Simulation summary

At the SevenNet-l3i5+D3(BJ) (machine-learned potential) level, sulfur incorporated on the oxygen sublattice (site 3 of 5) in monoclinic Lu₂TiSiO₇ in Cm, #8 (1 in 21) shows a substitution energy of 3.63 eV. According to rev-vdW-DF2, gallium incorporated on the germanium sublattice in hexagonal GeSi₂ in P6₃/mmc, #194 (1 in 12) (remark: doubtful: it includes the strain energy of another functional's geometry) has a substitution energy of 0.09 eV. At the r²SCAN+D3(BJ)-ATM+SOC level, tin incorporated on the aluminum sublattice (site 6 of 7) in monoclinic MoAl₄ in Cm, #8 (1 in 24) shows a substitution energy of 0.72 eV. According to DFT (r2SCAN), Na substituting for Ca in CaAgTaS4 in Cmcm (1 in 4) has a substitution energy of 3.28 eV.